Calculated properties

stibnite antimony trisulfide, substitutional aluminum impurity at the antimony site (Al$_{Sb}$), 4c site, 5-fold coordinated by sulfur, average site–S distance 2.70 Å by r2SCAN+rVV10 -> nearest-neighbour Al–S distance, charge state 0 2.24 Å, Al displacement from the ideal lattice site, charge state 0 0.64 Å, nearest-neighbour Al–S distance, charge state -2 2.34 Å, Al displacement from the ideal lattice site, charge state -2 0.34 Å